an isolated neutral Sb–I atom pair (lowest-lying state found, unrestricted orbitals) was studied in scalar-relativistic r²SCAN, where its expectation value of S² at a separation of 0.8 Å equals 2.43, its expectation value of S² at a separation of 0.9 Å equals 2.01, its expectation value of S² at a separation of 1 Å equals 2.02, its expectation value of S² at a separation of 1.1 Å equals 2.02, its expectation value of S² at a separation of 1.2 Å equals 2.01 and its expectation value of S² at a separation of 1.3 Å equals 2.01.
Within r2SCAN, the Σ5(310)[001] symmetric tilt GB in fcc Ag (remark: this method missed its lab check) is found to have an E<sub>GB</sub> of 0.552 J m⁻² and an area-normalized excess volume of 0.39 Å.
Within r²SCAN+rVV10, the reaction Hf(NMe2)3* + F* → Hf vacancy + HfF(NMe2)3(g) at a top Hf atom (originally bonded to already come out onto the surface, 6.3 Å from its site, and has 6 F) on F-covered monoclinic HfO<sub>2</sub>(-111), 18.3 F atoms/nm² (rebuilt surface geometry, in-plane cell area 1.31 nm²) (remark: not checked against measurements; the surface has many rebuilt forms, and lower ones may exist; the surface is metastable, as it has a lower form) is found to have a desorption energy of the volatile etch product of 3.09 eV.
Within PBE0-D3(BJ) on r²SCAN+rVV10 geometries, the reaction In-O + H2O → In-OH + H-O of one molecule with one In-O bond in amorphous InGaZnO4 (at one 2.19 Å bond picked as typical, with the attacked In bonded to 6 O, and the leaving O to 4 In at angles of 108°, 112° and 139° to the bond) (remark: the same calculation in r2SCAN+rVV10 missed its lab check on reaction energies; a learned potential made the glass; other bonds change too; the search is unsure in glasses with a metal; the attacked bond doesn't fully break) is found to have a reaction energy relative to the gas-phase molecule and the pristine glass (negative = exothermic) of 0.61 eV.
Within HSE06 on r²SCAN geometries, the nearest metal to an H on metal at an O vacancy holding one H (charge -1; with two electrons trapped on metals) in amorphous ternary oxide containing gallium and zinc in a mole ratio of 2 to 1 (remark: such values missed their lab check; a learned potential made the glass; most sites are probably less stable than at charge +1) is found to have a site-averaged magnitude of the ⁷¹Ga NMR quadrupolar coupling C_Q (4 such Ga sites) of 23.5 MHz, a lowest gallium-71 quadrupolar coupling magnitude C_Q across 4 sites where the atom is gallium of 12.7 MHz, a maximum magnitude of C_Q(⁷¹Ga) over 4 such Ga sites of 40.4 MHz and a site-to-site variation (1σ) in the magnitude of the ⁷¹Ga nuclear quadrupole coupling constant C_Q among 4 gallium sites of 12.1 MHz.
Within r²SCAN-D4/SMD//B3LYP-D4, the aqueous cleavage of the Sn-O bond of Sn(OH)3-OSn(OH)3 (a cluster model of SnO2) by water (4 further explicit waters, in pure water, hydrolysis) (remark: this method missed its lab check; includes the metal's uptake of water; the metal may hold too few waters; forms with a further bridge, which can be much lower, were left out) is found to have a G(reactant complex) − G(separated reactants) at 25 °C of -88.8 kJ/mol, a relative Gibbs free energy of the Sn–O cleavage TS at 25 °C (separated reactants = 0) of -47.5 kJ/mol and a Gibbs energy ΔG of the post-reactive complex relative to the reactants at infinite separation (25 °C) of -64.1 kJ/mol.
The reaction O-H* + HfCp2Cl2 → O-Hf(C5H5)Cl2* + CpH (with further changes of bonds; HfCp2Cl2 = dichlorobis(cyclopentadienyl)hafnium) on amorphous TiO<sub>2</sub> surface with an OH density of 4.1 nm⁻² (1.46 nm² supercell, gas pressure 10 Pa) was studied in transition-state theory on optB88-vdW//r²SCAN+rVV10 (remark: r2SCAN+rVV10 missed its lab check on sticking probabilities; one patch of a glass that a learned potential made; with estimated vibrations), where its common logarithm of the forward reaction rate coefficient (per second, from the adsorbed state) at 250 °C equals 6.3.
the gas-phase reaction SiMe3(NMe2) + H2O → SiMe3(OH) + HNMe2 was studied in r²SCAN-D4//PBE0-D3(BJ) (remark: not checked against measurements), where its enthalpy of reaction at 298 K equals -48.5 kJ/mol.
Within r2SCAN, an As atom occupying a Ga lattice site in GaAl<sub>7</sub>N<sub>8</sub> (gallium aluminum nitride) (Cm) (chemically ordered alloy) is found to have a nearest-neighbour As–N distance, charge state 0 of 1.93 Å, a distance of the As atom from the lattice site, charge 0 of 0.00 Å, a nearest-neighbour As–N distance, charge state -1 of 1.95 Å, a distance of the As atom from the lattice site, charge -1 of 0.37 Å, a nearest-neighbour As–N distance, charge state -2 of 2.00 Å and a distance of the As atom from the lattice site, charge -2 of 0.54 Å.
Within r²SCAN on r²SCAN+rVV10 geometries, a Ti atom (in Cl2Ti; bonded to 2 Cl, and to 4 W of the surface) of reacted TiCl4 (split into Cl2Ti (on W) and 2 × Cl (on W)) on clean (110) surface of tungsten (adsorbate coverage of 0.88 per nm²) (remark: other products may be lower) is found to have an atoms-in-molecules (AIM) charge on Ti in the ground state of 1.32 e, a Bader charge on Ti in the core-hole state, including the charge of the hole of 0.94 e and an extra electrons in the adsorbate's Bader volumes with the core hole relative to the ground state (overestimate of charge transfer) of 1.29.
A C atom (bonded to 3 H and N; one of 2 alike) of intact adsorbed SiMe3(NMe2) on bare RuAl(110) (coverage 1.00 per nm²) was studied in RPBE ΔSCF on r²SCAN+rVV10 geometries (remark: its lab check passed, but had no case like this), where its E<sub>B</sub>(C 1s) (E<sub>F</sub> = 0, calibrated to one experimental line) equals 285.67 eV.
Within ωB97M-V//ωB97X-D3(BJ), the gas-phase dissociation AlHMeCl⁻ → AlHCl + CH3⁻ (remark: not checked against measurements) is found to have a dissociation energy D_0 of 3.88 eV.
Within ωB97M-V//ωB97X-D3(BJ), the gas-phase ion-pair formation e⁻ + SH(OiPr) → SH⁻ + OiPr⁺ (rearranged) + e⁻ (remark: not checked against measurements) is found to have a thermochemical threshold E<sub>th</sub>(0 K) of 5.92 eV.
P42/nmc Hf<sub>0.5</sub>Zr<sub>0.5</sub>O<sub>2</sub> containing 6.25 cation% Al, 6.25 cation% Sc and compensating vacancies on 3.12% of O sites (fully relaxed, single Hf<sub>14</sub>Zr<sub>14</sub>Al<sub>2</sub>Sc<sub>2</sub>O<sub>62</sub> SQS) was studied in r²SCAN+rVV10 (remark: the tetragonal cell is distorted, and is tetragonal only on average; the cell is held, and may deform if free), where its effective IR-active phonon frequency equals 216 cm^-1.
Within rev-vdW-DF2//r²SCAN+rVV10, the reaction [C4H10O3P]* + Mo(cht)(CO)3 → [C4H10O3P]Mo(cht)(CO)2* + CO (Mo(cht)(CO)3 = tricarbonyl(cycloheptatriene)molybdenum) at a full inhibitor layer of butylphosphonic acid (bound by BuPO3H2 + OH* → PC4H10O3* + H2O; 3.4 per nm²) on amorphous SiO<sub>2</sub> surface with an OH density of 4.1 nm⁻² (1.45 nm² surface unit cell) (remark: not checked against measurements; one patch of a glass that a learned potential made; the slab has a lower form) is found to have a ΔE, separated reactants → adsorbed products of 0.85 eV.
A Mn atom occupying a C lattice site in 4H-SiC (lattice site of multiplicity 2 and Wyckoff letter a, bonded to 4 Si, bond lengths averaging 1.89 Å) was studied in DD-RSH-CAM (remark: less sure for a partly filled d or f shell; a charge may not be stable; this method missed its lab check), where its (0/-1) thermodynamic transition level above the valence band edge equals 3.33 eV and its (0/-1) thermodynamic transition level below the conduction band edge equals 0.01 eV.
Within ωB97X-D3(BJ), gaseous ZrH2Cl⁺ (singlet, cation of: chlorodihydridozirconium) is found to have an ω<sub>harm</sub> (mode 1 of 6, numbered by increasing wavenumber) of 385 cm^-1, an ω<sub>harm</sub> (mode 2 of 6, numbered by increasing wavenumber) of 427 cm^-1, an ω<sub>harm</sub> (mode 3 of 6, numbered by increasing wavenumber) of 489 cm^-1, an ω<sub>harm</sub> (mode 4 of 6, numbered by increasing wavenumber) of 560 cm^-1, an ω<sub>harm</sub> (mode 5 of 6, numbered by increasing wavenumber) of 1855 cm^-1 and an ω<sub>harm</sub> (mode 6 of 6, numbered by increasing wavenumber) of 1877 cm^-1.
the formation of WOF<sub>3</sub> and HF from WOF<sub>4</sub> and a free H atom via gas-phase abstraction was studied in PBE0-D3(BJ)//ωB97X-D3(BJ) (remark: the same calculation in ωB97M-V missed its lab check on activation energies; strong spin-orbit coupling is left out), where its enthalpy of the doublet transition state relative to the separated reactants at 298 K equals 59.6 kJ/mol.
P42/nmc ZrO<sub>2</sub> containing 6.25 cation% Gd, 6.25 cation% Ga and compensating vacancies on 3.12% of O sites (fully relaxed, single Zr<sub>28</sub>Gd<sub>2</sub>Ga<sub>2</sub>O<sub>62</sub> SQS) was studied in PBEsol (remark: not checked against measurements), where its shortest axis of the pseudocubic unit cell equals 5.081 Å, its b<sub>pc</sub> (a<sub>pc</sub> ≤ b<sub>pc</sub> ≤ c<sub>pc</sub>) equals 5.120 Å and its long-axis lattice parameter of the pseudocubic cell equals 5.121 Å.
the gas-phase reaction Lu(NEtMe)3 → LuH(NEtMe)2 + MeN=CHMe was studied in PBE0-D3(BJ) (remark: not checked against measurements; the saddle lies below the separated products), where its one-step enthalpic barrier at 298 K equals 85.4 kJ/mol and its activation entropy ΔS‡ at T = 298 K and p = 1 bar for a single step equals 2 J/(mol K).
Within PBEsol, a Mg adatom on Ru(0001) (remark: the same calculation in r2SCAN+rVV10 missed its lab check on barriers) is found to have an E<sub>a</sub> for hopping along the fast-diffusion direction of 0.062 eV.
the reaction 3 RhCp(CO)2(g) + 8 SiH2I2(g) → Rh3Si4(s) + 3 CpH(g) + 4 SiI4(g) + 6 CO(g) + 13/2 H2(g) was studied in CCSD(T) with measured sublimation enthalpies and rev-vdW-DF2's formation energy of the solid, where its ΔH<sub>r</sub> at 298 K equals -3.69 eV.
the gas-phase dissociative ionization e⁻ + B(OEt)2 → B(OEt) + OEt⁺ (rearranged) + 2 e⁻ was studied in ωB97M-V//ωB97X-D3(BJ) (remark: not checked against measurements), where its thermochemical threshold E<sub>th</sub>(0 K) equals 9.68 eV.
Within a collision-limit estimate on ωB97M-V//PBE0-D3(BJ), the gas-phase reaction MgCp(OSiMe3) → MgCp + OSiMe3 (remark: not checked against measurements) is found to have a log10 of an upper bound on the high-pressure rate constant in s⁻¹ at 200 °C of -34.6, a log10 of an upper bound on the high-pressure rate constant in s⁻¹ at 300 °C of -25.2 and a log10 of an upper bound on the high-pressure rate constant in s⁻¹ at 400 °C of -18.5.
A Se atom occupying an O lattice site in monoclinic HfO<sub>2</sub> (O site surrounded by 3 Hf atoms averaging 2.08 Å away, m<sub>tot</sub>(q = +2) = 0 μB, m<sub>tot</sub>(q = +1) = 1 μB) was studied in r2SCAN (remark: it has rearranged away from the named sites; one charge is never the lowest (negative U); from an extrapolated curve; such barriers missed their lab check, and real ones can be far lower), where its classical e⁻ capture barrier (CCD curve crossing, q<sub>initial</sub> = +2) equals 0.13 eV.
Within ωB97X-D3(BJ), the TS of the protolysis TiBr<sub>4</sub>(g) + HN(CH<sub>3</sub>)<sub>2</sub>(g) → Ti(N(CH<sub>3</sub>)<sub>2</sub>)Br<sub>3</sub>(g) + HBr(g) (singlet pathway) is found to have a d(Ti–Br) of the breaking bond of 3.41 Å, a Mayer bond order of the scissile titanium–bromine bond of 0.21, a d(H–N) of the breaking bond of 1.37 Å, a Mayer bond order of the scissile hydrogen–nitrogen bond of 0.27, a distance between the Ti and N atoms of the bond being made of 1.91 Å and a Mayer's bond order for the nascent titanium-nitrogen bond of 0.96.
the surface reaction Mo(NH<sub>2</sub>)Cl<sub>2</sub>(ads) → Mo(NH<sub>2</sub>)Cl(ads) + Cl(ads) on the Mo/N-terminated (001) plane of β-Mo<sub>2</sub>N was studied in harmonic transition-state theory on r²SCAN+rVV10//rev-vdW-DF2 (remark: the same calculation in rev-vdW-DF2 missed its lab check on barriers; the program warned about an electronic state), where its common logarithm of the rate constant of the back reaction in s⁻¹ per site, at 300 °C and unit coverages equals 10.4.
Within DD-PBE0, N_O in amorphous In-Ga-Zn-O (In:Ga:Zn = 3:2:1) (O site originally coordinated by two Ga at 1.85 and 1.88 Å and one In at 2.20 Å) (remark: a learned potential made the glass; not checked against measurements, and a related check on crystals missed; one site in one model) is found to have a (+1/-1) thermodynamic transition level below the conduction band edge of 0.98 eV and a (+1/-1) thermodynamic transition level above the valence band edge of 2.29 eV.
Within harmonic transition-state theory on r²SCAN+rVV10//rev-vdW-DF2, dissociation of surface-bound cyclo[CH<sub>2</sub>CH<sub>2</sub>CH<sub>2</sub>CHCH] into cyclo[CH<sub>2</sub>CH<sub>2</sub>CHCHCH]* and H* on Mo<sub>5</sub>Si<sub>3</sub>(110) terminated by Si (remark: the same calculation in rev-vdW-DF2 missed its lab check on barriers) is found to have a log₁₀ of the forward rate constant k<sub>f</sub> (s⁻¹) at 200 °C of 4.2, a log₁₀ of the forward rate constant k<sub>f</sub> (s⁻¹) at 300 °C of 5.7, a log₁₀ of the forward rate constant k<sub>f</sub> (s⁻¹) at 400 °C of 6.8, a common logarithm of the rate constant of the back reaction in s⁻¹ per site, at 300 °C and unit coverages of 7.9 and a log₁₀ of the surface reaction probability per collision from the gas phase at 300 °C of 0.0.
The reaction MoO2Cl2 → MoOCl2* + O* at a full inhibitor layer of aniline (bound by aniline → C6H6N* + ½ H2; 2.6 per nm²) on bare molybdenum(110) (1.54 nm² supercell, gas pressure 10 Pa) was studied in transition-state theory on rev-vdW-DF2//r²SCAN+rVV10 (remark: not checked against measurements; the inhibitors move aside, over an unknown barrier; with estimated vibrations), where its log10 of the back-reaction rate constant in s⁻¹ at 400 °C equals 11.5.
Within transition-state theory on rev-vdW-DF2//r²SCAN+rVV10, the reaction O-H* + MoCl5 → O-MoCl4* + HCl at a full inhibitor layer of butyl(dimethylamino)dimethylsilane (bound by SiMe2(nBu)(NMe2) + H* → SiC6H15* + C2H7N; 2.7 per nm²) on amorphous Al<sub>2</sub>O<sub>3</sub> surface with an OH density of 7.2 nm⁻² (1.11 nm² supercell, gas pressure 10 Pa) (remark: not checked against measurements; a higher saddle may lie on the way; from a constrained structure, not a true saddle; one patch of a glass that a learned potential made; the slab has a lower form; with estimated vibrations) is found to have a log10 of the net turnover frequency in s⁻¹ at 250 °C, neglecting competing reactions of -28.0, a log10 of the net turnover frequency in s⁻¹ at 400 °C, neglecting competing reactions of -22.3 and a log10 of the net turnover frequency in s⁻¹ at 550 °C, neglecting competing reactions of -18.7.
wurtzite GaN with Be on 12.5% of the cation sites and Ti on 12.5% of the cation sites (stress-free, one quasi-random Ga36Be6Ti6N48 cell) was studied in HSE06 (remark: not checked against measurements), where its open-circuit LA velocity along c, v<sub>L</sub>^D equals 7.83 km/s.